Calculated properties

| Compound | Symmetry | Case | Theory | Result |
|---|---|---|---|---|
| Hf1 O1 Zr1 | P3m1, #156 | neutral Zr_{Hf}, 27-atom cell | vdW-DF-cx | density of states within about 0.4 eV of the Fermi level 0.314 states/eV per atom |
| Ag1 O4 Ru1 | C2/c, #15 | Mn_{Ru}, 1 in 4 | PBEsol | density of states within about 0.4 eV of the Fermi level 0.416 states/eV per atom |
| Co4 Ga3 Sn1 | R-3m, #166 | - | r²SCAN+rVV10 | density of states within about 0.4 eV of the Fermi level 0.412 states/eV per atom; spin polarisation near the Fermi level 8.52 %; largest spin moment on one atom 0.837 μB |
| Al4 Ni1 Pt3 Sr2 | P-4m2, #115 | neutral Al_{Sr}, 30-atom cell | HSE06 | density of states within about 0.4 eV of the Fermi level 0.422 states/eV per atom |
| Re3 S4 Ta1 Te4 | R3m, #160 | - | r²SCAN+SOC | density of states within about 0.4 eV of the Fermi level 0.390 states/eV per atom |
| Zr3AlC2 MAX phase | P6_3/mmc, #194 | In_{Zr} (6-fold site), 1 in 18 | HSE06 | density of states within about 0.4 eV of the Fermi level 0.232 states/eV per atom |
| Ga3 Mg1 Y4 | P4/mmm, #123 | - | LDA | density of states within about 0.4 eV of the Fermi level 0.592 states/eV per atom |
| Co6 Ni1 Rh4 Ru1 | P-1, #2 | - | PBEsol | density of states within about 0.4 eV of the Fermi level 1.385 states/eV per atom; spin polarisation near the Fermi level -15.13 %; shear modulus (Hill average) 128.2 GPa; Young's modulus (Hill average) 328.1 GPa; highest zone-centre vibration of the computed cell 280.6 cm⁻¹; largest spin moment on one atom 1.735 μB |
| C2 In1 Si1 Ti4 | P-6m2, #187 | Ge_{C}, 1 in 8 | SCAN+rVV10 | density of states within about 0.4 eV of the Fermi level 0.406 states/eV per atom |
| MnRuCoGa | F-43m | neutral Co-on-Mn antisite, 32-atom cell | r²SCAN | density of states within about 0.4 eV of the Fermi level 0.865 states/eV per atom; spin polarisation near the Fermi level 38.63 %; net spin moment of the cell 28.72 μB; largest spin moment on one atom 3.096 μB |
| Ge1 Ni2 | P6_3/mmc, #194 | Mn_{Ge}, 1 in 12 | r²SCAN | density of states within about 0.4 eV of the Fermi level 0.553 states/eV per atom; spin polarisation near the Fermi level -4.86 %; net spin moment of the cell 5.666 μB; largest spin moment on one atom 3.859 μB |
| As1 Co1 Hf1 | Pnma, #62 | - | optB86b-vdW | density of states within about 0.4 eV of the Fermi level 0.446 states/eV per atom |
| C2 Si1 V1 | P3m1, #156 | neutral Vac_{C} (site 4 of 6), 48-atom cell | r²SCAN+D3(BJ) | density of states within about 0.4 eV of the Fermi level 0.391 states/eV per atom |
| N1 Nb1 Ta1 | P-3m1, #164 | neutral Nb_{i}, 24-atom cell | r²SCAN+D3(BJ) | density of states within about 0.4 eV of the Fermi level 0.473 states/eV per atom |
| Ir1 Pb4 | P4/nbm, #125 | - | r²SCAN | density of states within about 0.4 eV of the Fermi level 0.460 states/eV per atom |
| Nb1 S8 Ta1 W2 | P3m1, #156 | neutral V_{W} (site 1 of 2), 36-atom cell | HSE06 | density of states within about 0.4 eV of the Fermi level 0.312 states/eV per atom |